DFT results

compound, space group, system, theory, remark, result
SiH₃SiH₂ adsorbed on Mo(110) with a precoverage of 2.7 N(CH₃)₂ nm⁻², -, periodic surface cell of 1.12 square nanometres, r²SCAN+rVV10//rev-vdW-DF2, "the same calculation in rev-vdW-DF2 missed its lab check on clean surfaces; the layer rearranges into a higher form than its reference, and a lower one may exist; an adsorbate has partly split; an adsorbed state may be short-lived", "E_f (vs. SiH₄(g), H₂(g)) -3.40 eV; change in E_ads with respect to the pristine surface (positive = less strongly bound) -0.93 eV"
cubic Y₂O₃, Ia3̄, "yttrium vacancy (V_Y), charge +2, spin 3/2, on the Y site with 6 O at a mean 2.28 Å, about C2 symmetry, nucleus: O with 1 O at 1.32 Å and 2 Y at 2.57 to 2.62 Å, 3.67 Å from the atom with the most spin, mean of 2 alike", hybrid DFT (HSE06), "the state is in doubt; the ground state is unsure; the sign means little, as η is near 1", CQ(¹⁷O) 15.0 MHz; quadrupolar asymmetry parameter ηQ 0.93
amorphous Al₂O₃ with 7.2 OH/nm², -, "reaction [C2H3O2]* + AlMe3 → Me* + [C2H3O2]AlMe2* (AlMe3 = trimethylaluminium) at a full inhibitor layer of acetic acid (bound by AcOH + OH* → C2H3O2* + H2O; 5.4 per nm²), surface cell area 1.11 nm², p = 10 Pa", transition-state theory on r²SCAN+rVV10, "not checked against measurements; from a constrained structure, not a true saddle; one patch of a glass that a learned potential made; the reference layer relaxed to a lower form; the slab has a lower form; with estimated vibrations", log10 of the first-order pre-exponential factor for reaction of the adsorbed species in s⁻¹ at 250 °C 13.1; log10 of the rate constant from the adsorbed state in s⁻¹ at 250 °C -6.1
θ-CuAl₂, I4/mcm, substitutional zinc on the copper site (Zn_Cu), DFT-PBEsol, not checked against measurements, "formation energy relative to the unstrained crystal at -1.5% hydrostatic volume strain 43 meV; formation energy relative to the unstrained crystal at +1.5% hydrostatic volume strain -42 meV; change in defect formation energy at -2% biaxial strain in the (001) plane 87 meV; change in defect formation energy at +2% biaxial strain in the (001) plane -63 meV; formation energy change ΔE_form (uniaxial stress ∥ [100], -1% strain) 12 meV; formation energy change ΔE_form (uniaxial stress ∥ [100], +1% strain) -9 meV"
low-k organosilicate glass (SiCOH) with a 2:3 CH3:Si ratio (Si₂₇C₁₈O₄₅H₅₄ supercell), -, "reaction Si-CH3 + NH3 → Si-NH2 + CH4 of one molecule with one Si-CH3 bond, a single 1.83 Å bond, picked for its low TS energy, between the attacked Si (bound to 3 O, 1 C) and the leaving C (bound to 3 H, 1 Si, angles to the bond 110°, 110°, 112°)", r²SCAN+rVV10, "barely checked against measurements; the glass is a bond-switching model; probably about 0.2 eV too low, to judge by coupled cluster on molecules", transition state energy ETS (referenced to the free gas and pristine glass) 1.76 eV; activation energy relative to the molecule's lowest-energy state next to the bond 1.47 eV
F-terminated bixbyite In₂O₃(111) (3.4 F nm⁻²), -, "reaction In* + F* + Si(CH3)3(OCH3)(g) → In(OCH3)* + SiF(CH3)3(g) at a top In atom (originally bonded to 3 O and 3 F), in-plane supercell area: 1.78 nm2", RPBE//r²SCAN+rVV10, not checked against measurements, ΔE_uptake of the ligand -0.36 eV
bare (010) surface of α-MoO₃, -, "ligand transfer O* + Hhfac → O-H* + hfac*, which hands hfac to a top Mo atom (originally bonded to 6 O), in-plane supercell area: 1.29 nm2", rev-vdW-DF2//r²SCAN+rVV10, not checked against measurements; the slab may be too thin, "adsorption energy E_ads prior to reaction, with negative values for exothermic adsorption -0.30 eV"
R3m-phase InGaZnO₄ doped on the O site at F/(F + O) = 2.78 at.% (1.4×10²¹ F atoms/cm³), -, "crystal with Ga and Zn in separate layers, periodic array of neutral dopants, site beside 1 Ga and 3 Zn, at the undoped r2SCAN lattice, site symmetry m, no spin-orbit coupling", TASK on r²SCAN geometries, "the same calculation in HSE06 missed its lab check; another form is close in energy, and other methods may prefer it", "calculated bandgap shift upon doping, measured between the host-like band edges -0.002 eV"
single adatom of Rh at a step of type A (square microfacet) on Ru(0001), -, -, RPBE, -, ΔE(terrace → step foot) -0.936 eV
product complex of the gas-phase silylation Rh(C2H4)2(acac) + Si2H6 → Rh(C2H4)2(SiH3) + SiH3OC(CH3)(CHC(CH3)(O)), -, singlet; acac: acetylacetonate, ωB97X-D3(BJ), -, Si–O distance (bond formed in the reaction) 1.78 angstrom; Mayer bond order (MBO) of the Si–O bond created during the reaction 1.55
post-reactive complex for WF₆ + Si(NH₂)₄ → W(NH₂)F₅ + SiF(NH₂)₃ (gas phase), -, singlet; second reactant: a molecular model of an amino group; surface modeled: silicon nitride, PW6B95-D3(BJ)//ωB97X-D3(BJ), not checked against measurements, enthalpy relative to the separated reactants at 298 K -87.6 kJ mol⁻¹
"a 6-atom Mo cluster on TiN(111), with a full layer of F in the places of the next N", -, "lowest form found, unreacted with the surface", DFT-PBEsol, the same calculation in r2SCAN+rVV10 missed its lab check; rests on an intact structure that is metastable against reacting with the surface; an idealized termination, "average adatom–adatom binding energy per atom of the cluster, isolated-adatom reference (positive = attractive) 3.93 eV; formation energy per atom relative to the bulk metal 3.13 eV; binding energy per atom relative to free atoms (positive = bound) 3.99 eV; energy to split into supported clusters of 3 and 3 atoms 6.90 eV"